TaNb2N3 [No. 155] was studied in DFT (r2SCAN), where its formation energy equals -1.34 eV/atom.
Sc5Zr5N4 [No. 164] was studied in DFT (r2SCAN), where its formation energy equals -1.23 eV/atom.
BaSc4Ru2Pb [Cmcm] was studied in r²SCAN+rVV10, where its formation energy equals -0.58 eV/atom.
CaY2Sb2Te [No. 139] was studied in r²SCAN+rVV10, where its formation energy equals -1.54 eV/atom.
CsNdTe2 [No. 227] was studied in vdW-DF-cx, where its formation energy equals -1.37 eV/atom.
BaAu2Te2 [No. 69] was studied in r²SCAN+rVV10, where its formation energy equals -0.77 eV/atom.
Within HSEsol, Y2ThSiON4 [No. 140] is found to have a formation energy of -2.17 eV/atom.
CsPt5InTe2 [No. 123] was studied in DFT (r2SCAN), where its formation energy equals -0.52 eV/atom.
Within DFT (r2SCAN), Th3Si2 [No. 127] is found to have a formation energy of -0.68 eV/atom. Measurements on it find a formation enthalpy of -279.6 kJ/mol (298 K).
Within DFT (r2SCAN), ScCuSn [No. 216] is found to have a formation energy of -0.61 eV/atom.
Within DFT (r2SCAN), Cr2SiB2 [No. 115] is found to have a formation energy of -0.29 eV/atom.
YbSn2P2 [R-3m] was studied in r²SCAN+rVV10, where its formation energy equals -0.64 eV/atom.
MgSnF6 [R-3] was studied in rev-vdW-DF2, where its formation energy equals -3.00 eV/atom.
KMn8O16 [P1] was studied in r²SCAN+U, where its formation energy equals -1.93 eV/atom.
Within DFT (r2SCAN), Ir4Ge3B [No. 6] is found to have a formation energy of -0.20 eV/atom.
Within r²SCAN+rVV10, Pb2CdS3 [P3m1] is found to have a formation energy of -0.68 eV/atom.